Simulation summary

| Formula | Space group | Functional | Resistivity times mean free path along worst axis [×10⁻¹⁶ Ω m²] | Spin polarisation of current [%] |
|---|---|---|---|---|
| Ca2YCu | P4mm, #99 | r2SCAN | 26.4 | 6 |